Computed values

1. amorphous InGaZnO4 of low density (5.53 g/cm³), Ga atom (bonded to 4 O; 3.74 Å from the defect) at an O vacancy (charge 0; the missing O was bonded to 1 In, 2 Ga and 1 Zn; nearest metals Zn at 1.5 Å, Ga at 1.7 Å, Ga at 2.3 Å, In at 2.4 Å and Ga at 3.7 Å): HSE06 on r2SCAN geometries (remark: such values missed their lab check; a learned potential made the glass) ⁷¹Ga quadrupolar coupling constant C_Q 22.0 MHz
2. tetragonal PbZr₀.₅Ti₀.₅O₃(001) thin film (space group P4mm) with aluminum (001) top and bottom electrodes shorted together, 17 cation planes thick, ending in (Zr,Ti)O2, ordered alloy, fcc Al strained to fit the film, abrupt single-domain model: LDA on r2SCAN+rVV10 geometries (remark: the same calculation in r2SCAN+rVV10 missed its lab check; carriers spilled into the film in r2SCAN+rVV10, so barriers and fields reflect a pinned band edge, not the interface; includes any change in the interface's bonding) electron barrier change ΔΦ_n upon polarization switching (away from the electrode minus toward it) -0.62 eV
3. aqueous equilibrium [CrO3F]⁻ + HF ⇌ [CrO2F2(OH)]⁻: r2SCAN-D4/SMD//B3LYP-D4 with 12 explicit outer waters (remark: not checked against measurements, and ωB97M-V/SMD's mean absolute error on binding constants is 1.8 log units) log K_eq at 25 °C -11.8
4. uncovered Ru(0001) surface, reaction SiH2* → SiH* + H* (further dissociation; following SiH4 → SiH3* + H* and then SiH3* → SiH2* + H*; the grafted Si is bonded to three Ru of the surface), cell cross-section 1.01 nm² parallel to the surface: r2SCAN+rVV10 (remark: not checked against measurements; a ligand had already left the adsorbed group, unlike in the equation; the starting fragment isn't quite the equation's) reaction energy 0.18 eV, ΔE to the best-site product found -0.02 eV
5. polar orthorhombic (Pca21) HfO₂ with Ti on 6.25% of the cation sites, (001) thin film, in-plane biaxial strain -2%, one Hf₃₀Ti₂O₆₄ quasirandom supercell, homogeneous ferroelectric switching with the path passing through the tetragonal polymorph: r2SCAN (remark: the same calculation in r2SCAN+rVV10 missed its lab check; real films switch at far lower fields) E_c,int from the path's maximum slope, forward direction 20.1 MV/cm, E_c (intrinsic, max. path slope, backward) 20.4 MV/cm
6. the gas-phase dissociative electron attachment e⁻ + HCOOMe → O2CH⁻ + CH3, parent molecule: methyl formate: ωB97M-V//ωB97X-D3(BJ) (remark: not checked against measurements) thermochemical threshold at 0 K 0.37 eV
7. pristine molybdenum (110) substrate, N atom (in C4H12N2Sn; bonded to 2 C and Sn, and to Mo of the surface) of reacted Sn(NMe2)4 (split into C4H12N2Sn (on Mo) and 2 × C2H6N (on Mo)), surface coverage 0.89 nm⁻²: r2SCAN ΔSCF on r2SCAN+rVV10 geometries (remark: its lab check passed, but had no case like this; other products may be lower) BE(N 1s) relative to the Fermi edge with single-line experimental calibration 398.43 eV
8. polar orthorhombic HfO₂ doped with 6.25% Si (cation-site basis), dopant-ordered by filling adjacent cation planes perpendicular to the Pca2_1 c axis in turn, stress: 0, cell: Hf₃₀Si₂O₆₄, polarization switching: homogeneous, path: via tetragonal: PBEsol (remark: not checked against measurements; the tetragonal structure is distorted) energy barrier for polarization reversal 24.6 meV per formula unit, energy difference between the reversed and initial states at fixed dopant positions 0.0 meV per formula unit, half the switched polarization along c 46.2 μC cm⁻²
9. monoclinic (P21/c) ZrO₂ with Y on 12.5% and Ti on 6.25% of cation sites and compensating vacancies on 3.12% of O sites, zero stress, one Zr₂₆Y₄Ti₂O₆₂ special quasirandom structure (SQS): LDA (remark: not checked against measurements; the polar phase is strongly distorted) total energy difference with respect to the polar Pca2_1 polymorph -10.6 meV per formula unit
10. CCCCC* → CCC* + C2* on Rh(111): RPBE//rev-vdW-DF2 activation energy (E_a) relative to the adsorbed reactant state 1.50 eV
11. gaseous GaMe2(iBu), name: isobutyldimethylgallium: ωB97X-D3(BJ) q_Hirshfeld(Ga) 0.50 e, Hirshfeld fragment charge per coordinated methyl group -0.18 e, Hirshfeld charge on the isobutyl ligand -0.15 e
12. gaseous AlCl2(SH), name: dichloro(sulfanyl)aluminium: PBE0-D3(BJ)//ωB97X-D3(BJ) (remark: not checked against measurements) vertical ionisation energy (VIE) 10.49 eV, adiabatic ionization energy (AIE) 9.99 eV, adiabatic electron affinity 1.23 eV, vertical detachment energy of the anion 2.38 eV
13. gaseous SeCl(SH), name: chloro(sulfanyl)selenium: ωB97X-D3(BJ) harmonic wave number ν̃ of vibration 1 of 6 in order of increasing energy 168 1/cm, harmonic wave number ν̃ of vibration 2 of 6 in order of increasing energy 379 1/cm, harmonic wave number ν̃ of vibration 3 of 6 in order of increasing energy 415 1/cm, harmonic wave number ν̃ of vibration 4 of 6 in order of increasing energy 450 1/cm, harmonic wave number ν̃ of vibration 5 of 6 in order of increasing energy 884 1/cm, harmonic wave number ν̃ of vibration 6 of 6 in order of increasing energy 2723 1/cm
14. zinc-blende gallium antimonide, interstitial Al atom: r2SCAN+rVV10 with HSE06 band edges (remark: a lower state may be missing) q_max (stable charge states) 1 e, lowest stable charge state q 0.00 e
15. cubic Sc2O3 [Ia-3], Cr on Sc's site, on the 8a site with 6 O neighbours at a mean 2.12 Å: HSE06 shortest Cr–O bond length, q = -1 2.09 angstrom, Δr(Cr) from the lattice site, q = -1 0.00 angstrom
16. gas-phase dissociation PH(OMe) → PH + OCH3: CCSD(T)//ωB97X-D3(BJ) (remark: not checked against measurements) D_0 3.32 eV
17. α-cristobalite SiO₂(101) surface with a single-silanol density of 4.9 nm⁻², reaction O-SiMe2(NMe2)* + O3 → O-SiMe2(NMeCH2-OOOH)* (oxidant's insertion; following O-H* + SiMe2(NMe2)2 → O-SiMe2(NMe2)* + HNMe2; the grafted Si is bonded to one O of the surface), cell cross-section 1.63 nm² parallel to the surface: RPBE//r2SCAN+rVV10 (remark: not checked against measurements; a lower path may exist; one determinant describes ozone poorly) ΔE‡ measured from the infinitely separated reactants -0.06 eV, activation energy of the reverse reaction 1.40 eV
18. the gas-phase reaction GeCl3(NEtMe) → GeCl2(NEtMe) + Cl: ωB97M-V//PBE0-D3(BJ) bond dissociation enthalpy (BDE) at 298 K 369.4 kJ mol⁻¹, Gibbs free energy of reaction at 298 K and 1 bar 326 kJ mol⁻¹, Gibbs free energy of reaction at 500 K and 1 bar 297 kJ mol⁻¹, Gibbs free energy of reaction at 700 K and 1 bar 267 kJ mol⁻¹
19. gaseous CI3⁻, singlet, anion of: triiodomethyl radical: ωB97X-D3(BJ) zero-point vibrational energy (ZPVE) 0.109 eV
20. boron–technetium neutral-atom pair in isolation, lowest state found, head-on (180° c.m. scattering), c.m. energies: scalar-relativistic MP2 (remark: not checked against measurements) minimum interatomic separation R_min in a collision at 1 eV 1.321 angstrom, minimum interatomic separation R_min in a collision at 3 eV 1.273 angstrom, minimum interatomic separation R_min in a collision at 10 eV 1.162 angstrom, minimum interatomic separation R_min in a collision at 30 eV 1.005 angstrom, minimum interatomic separation R_min in a collision at 100 eV 0.784 angstrom, minimum interatomic separation R_min in a collision at 300 eV 0.578 angstrom
21. amorphous multicomponent oxide with In, Ga and Zn cations in a mole ratio of 4:1:1, O atom (neighbours Ga at 1.82 Å (which has 3 O), In at 2.15 Å (5 O), In at 2.24 Å (6 O), In at 2.37 Å (6 O); 4.18 Å from the defect) at an O vacancy holding one H (charge 0; as H on metal; the missing O was bonded to 3 In and 1 Ga; nearest metals In at 2.1 Å, In at 2.4 Å, Ga at 2.6 Å, In at 3.0 Å and In at 3.0 Å): r2SCAN (remark: a learned potential made the glass; this form is never the stable one in HSE06) s contribution to the local spin moment in the PAW sphere 0.003 electrons, p-projected spin density integrated over the atomic PAW sphere 0.052 electrons
22. cubic Laves phase Al₂Lu, (110) single crystal, in-plane transport perpendicular to [11̄0], fully diffuse surface scattering (p = 0): r2SCAN + a Boltzmann size-effect model (remark: not checked against measurements; its bulk resistivity comes from a calculation that missed its lab check) film resistivity ρ at t = 5 nm, T = 295 K 34.4 μΩ-cm, film resistivity ρ at t = 10 nm, T = 295 K 27.6 μΩ-cm, film resistivity ρ at t = 20 nm, T = 295 K 23.9 μΩ-cm
23. tetragonal lead titanium oxide, Na substituting for Pb: DD-RSH-CAM + a hydrogenic model with r2SCAN's band mass (remark: this method missed its lab check) (-1/0) CTL above the VBM 0.00 eV, (-1/0) CTL below the CBM 3.88 eV
24. the gas-phase reaction AsMe2(NHMe) → AsMe2 + NHMe: PBE0-D3(BJ) d_reactant(As-N), leaving ligand 1.852 angstrom, cumulative Wiberg-Mayer bond order of the leaving ligand to the remaining fragment 0.92, relaxed force constant of the cleaved bond, before cleavage 280 N/m, net Bader charge on the leaving group in the reactant -0.49 e, electronic bond dissociation energy without fragment relaxation 271 kJ mol⁻¹